Computed values

crystal; method; absolute value of the TS imaginary frequency [cm-1]; C···H separation in the TS structure for the bond undergoing scission [Å]; N···C separation in the TS structure for the bond undergoing scission [Å]; d(N-H) of the forming bond in the transition state [Å]
gas-phase reaction HfCl3(NHiPr) → HfCl3(NH2) + propene; PBE0-D3(BJ); 1493; 1.246; 2.364; 1.586
gas-phase reaction ZnH(NHtBu) → ZnH(NH2) + Me2C=CH2; PBE0-D3(BJ); 1075; 1.712; 1.587; 1.135